Simulation summary

[harmonic transition-state theory on r2SCAN+rVV10//rev-vdW-DF2] reaction chd* → cyclo[CH2CHCHCHCHCH]* + H* on Mo(110) precovered with 2.3 (Cp) per nm², 1.75 nm² cell, chd: 1,3-cyclohexadiene (remark: the same calculation in rev-vdW-DF2 missed its lab check on clean surfaces' barriers; may be too fast, as any rise to the separated fragments isn't counted): log10 of the forward rate constant in s⁻¹ (200 °C) = 12.0, log10 of the forward rate constant in s⁻¹ (300 °C) = 12.3, log10 of the forward rate constant in s⁻¹ (400 °C) = 12.5
[harmonic transition-state theory on r2SCAN+rVV10//rev-vdW-DF2] surface reaction HCOOH_ads → HCOO_ads + H_ads on Ru(0001) with 5.9 × 10¹⁴ cm⁻² of preadsorbed O, A = 1.02 nm² (remark: the same calculation in rev-vdW-DF2 missed its lab check on clean surfaces' barriers): log10 of the forward rate constant in s⁻¹ (200 °C) = 8.5, log10 of the forward rate constant in s⁻¹ (300 °C) = 9.4, log10 of the forward rate constant in s⁻¹ (400 °C) = 10.0, log10 of the backward rate constant in s⁻¹ (300 °C, per site at unit coverages) = 4.8
[harmonic transition-state theory on optB88-vdW//rev-vdW-DF2] reaction Rh(acac)(cod)* → Rh(acac)* + cod* on Rh(111) precovered with 4.5 C2H5 per nm², 1.57 nm² cell, acac: acetylacetonate, cod: 1,5-cyclooctadiene (remark: the same calculation in rev-vdW-DF2 missed its lab check on clean surfaces' barriers; may be too fast, as any rise to the separated fragments isn't counted): log10 of the forward rate constant in s⁻¹ (200 °C) = -13.7, log10 of the forward rate constant in s⁻¹ (300 °C) = -8.9, log10 of the forward rate constant in s⁻¹ (400 °C) = -5.6, log10 of the reaction probability per collision from the gas (300 °C, if the layer doesn't block it) = -18.1
[harmonic transition-state theory on RPBE//rev-vdW-DF2] H2(ads) → 2 H(ads) on Al-terminated RuAl(100), Al precoverage 14.9 nm⁻², A = 1.07 nm² (remark: the layer is metastable): log10 of the forward rate constant in s⁻¹ (200 °C) = 2.8, log10 of the forward rate constant in s⁻¹ (300 °C) = 4.0, log10 of the forward rate constant in s⁻¹ (400 °C) = 4.8, log10 of the backward rate constant in s⁻¹ (300 °C, per site at unit coverages) = 5.8, log10 of the reaction probability per collision from the gas (300 °C) = -8.0
[harmonic transition-state theory on optB88-vdW//rev-vdW-DF2] SiCl4(ads) → SiCl3(ads) + Cl(ads) on tetragonal WSi2(112) (Si termination, Cl precoverage 4.8 nm⁻²), A = 1.24 nm² (remark: the same calculation in rev-vdW-DF2 missed its lab check on clean surfaces' barriers; the barrier may be too high, as the path starts above the reactants' lowest state; the surface itself rearranges; the layer rearranges into a higher form than its reference, and a lower one may exist): log10 of the forward rate constant in s⁻¹ (200 °C) = -5.0, log10 of the forward rate constant in s⁻¹ (300 °C) = -2.0, log10 of the forward rate constant in s⁻¹ (400 °C) = 0.1, log10 of the reaction probability per collision from the gas (300 °C, if the layer doesn't block it) = -14.9
[harmonic transition-state theory on r2SCAN+rVV10//rev-vdW-DF2] surface reaction SiH3Cl* → SiH3* + Cl* over NiSi(111) (Ni/Si termination) at an iPr-dad coverage of 0.6 per nm², 1.54 nm² cell, iPr-dad: 1,4-diisopropyl-1,4-diazabutadiene (remark: the same calculation in rev-vdW-DF2 missed its lab check on clean surfaces' barriers; an adsorbed state may be short-lived; the saddle is mainly another motion than the bond's breaking; further bonds break past the saddle): log10 of the forward rate constant in s⁻¹ (200 °C) = 10.4, log10 of the forward rate constant in s⁻¹ (300 °C) = 10.6, log10 of the forward rate constant in s⁻¹ (400 °C) = 10.7
[harmonic transition-state theory on optB88-vdW//rev-vdW-DF2] reaction Pt(MeCp)(CH3)3* + H* → Pt(MeCp)(CH3)2* + CH4* on Pt(111) (remark: the same calculation in rev-vdW-DF2 missed its lab check on barriers): log10 of the forward rate constant in s⁻¹ (200 °C, per site at unit coverages) = 1.9, log10 of the forward rate constant in s⁻¹ (300 °C, per site at unit coverages) = 4.0, log10 of the forward rate constant in s⁻¹ (400 °C, per site at unit coverages) = 5.4
[harmonic transition-state theory on rev-vdW-DF2] the reaction CH3N(CH3)CHCH2* → N(CH3)2* + CH2CH* on Al-terminated NiAl(100) (remark: this method missed its lab check on barriers): log10 of the forward rate constant in s⁻¹ (200 °C) = 4.7, log10 of the forward rate constant in s⁻¹ (300 °C) = 6.4, log10 of the forward rate constant in s⁻¹ (400 °C) = 7.6, log10 of the backward rate constant in s⁻¹ (300 °C, per site at unit coverages) = 0.7, log10 of the reaction probability per collision from the gas (300 °C) = 0.0
[harmonic transition-state theory on rev-vdW-DF2] reaction tmeda* → CH3N(CH3)CH2CH2* + N(CH3)2* on Al-terminated Ni2Al3(10-11), tmeda: tetramethylethylenediamine (remark: this method missed its lab check on barriers): log10 of the forward rate constant in s⁻¹ (200 °C) = 3.8, log10 of the forward rate constant in s⁻¹ (300 °C) = 5.6, log10 of the forward rate constant in s⁻¹ (400 °C) = 6.9, log10 of the backward rate constant in s⁻¹ (300 °C, per site at unit coverages) = -12.7, log10 of the reaction probability per collision from the gas (300 °C) = -0.3
[harmonic transition-state theory on optB88-vdW//rev-vdW-DF2] reaction IrO(MeCp)* → Ir(MeCp)* + O* on Ir(211) (remark: the same calculation in rev-vdW-DF2 missed its lab check on barriers; an adsorbate's ring lies on the surface, and has nearly left its metal): log10 of the forward rate constant in s⁻¹ (200 °C) = 9.2, log10 of the forward rate constant in s⁻¹ (300 °C) = 9.9, log10 of the forward rate constant in s⁻¹ (400 °C) = 10.3
[harmonic transition-state theory on rev-vdW-DF2] the reaction SiFCH3* → SiCH3* + F* on Si-terminated HfSi(210) (axes b < c < a) (remark: this method missed its lab check on barriers): log10 of the forward rate constant in s⁻¹ (200 °C) = 11.4, log10 of the forward rate constant in s⁻¹ (300 °C) = 11.6, log10 of the forward rate constant in s⁻¹ (400 °C) = 11.8, log10 of the backward rate constant in s⁻¹ (300 °C, per site at unit coverages) = 11.3
[harmonic transition-state theory on RPBE//rev-vdW-DF2] SiHI2–H bond-breaking step SiH2I2* → SiHI2* + H* on Si-terminated t-MoSi2(112) with 4.0 N(CH3)2 nm⁻² preadsorbed, A = 1.24 nm² (remark: the reactant is unbound in this method, so this means little): log10 of the forward rate constant in s⁻¹ (200 °C) = -9.1, log10 of the forward rate constant in s⁻¹ (300 °C) = -5.5, log10 of the forward rate constant in s⁻¹ (400 °C) = -2.9